{"compound": "K4ScPu3Te8", "space_group": "R-3m", "method": "r2SCAN+rVV10 shifted to the HSE06 gap", "computed offset of the absorption onset above the band gap [eV]": 0.01, "direct absorption edge (α = 10 μm⁻¹) [eV]": 2.32, "α at 589 nm (direct transitions only) [per μm]": 2.3, "limiting efficiency of a 0.5-micrometre-thick solar cell based on the direct absorption spectrum [%]": 27.2}
{"compound": "PdCrO4", "space_group": "Cmmm", "method": "r2SCAN shifted to the HSE06 gap", "computed offset of the absorption onset above the band gap [eV]": 0.41, "direct absorption edge (α = 10 μm⁻¹) [eV]": 2.43, "α at 589 nm (direct transitions only) [per μm]": 4.4, "limiting efficiency of a 0.5-micrometre-thick solar cell based on the direct absorption spectrum [%]": 19.5}